First-principles data

Si(100)-(2×1) surface with every surface dimer terminated by one H per atom, etch step (*Si)2(*SiH)SiH + HF(g) → (*Si)(*SiH)SiHF + *SiH (HF breaking the Si-Si back bond), A = 1.18 nm² per surface cell by r2SCAN+rVV10 => d(Si–F) of the new bond in the product 1.61 Å, d(Si–H) of the new bond in the product 1.48 Å
SiO2(101) (α-cristobalite, 4.9 F/nm²), etch step (*O)2SiF2 + HF(g) + NH3(g) → (*O)SiF3 + *OH + NH3(g) (HF breaking the Si-O back bond, with NH3 as the proton's relay; once the site has reacted with 1 HF), 1.63 nm² slab model by r2SCAN+rVV10 => newly formed Si–F bond distance in the product state 1.57 Å, newly formed O–H bond distance in the product state 0.96 Å